DFT results

| Compound | Space group | Case | Functional | Remark | Shortest Ti-B distance (among the unstrained crystal's neighbours, at the highest stress) [Å] | Longest Ti-B distance (among the unstrained crystal's neighbours, at the highest stress) [Å] | Shortest B-B distance (among the unstrained crystal's neighbours, at the highest stress) [Å] | Longest B-B distance (among the unstrained crystal's neighbours, at the highest stress) [Å] |
|---|---|---|---|---|---|---|---|---|
| TiB2 (titanium diboride) | P6/mmm | AlB2-type structure, in tension along [0001], other stresses relaxed | DFT (r2SCAN) | past the first instability in r2SCAN | 2.73 | 2.73 | 1.71 | 1.71 |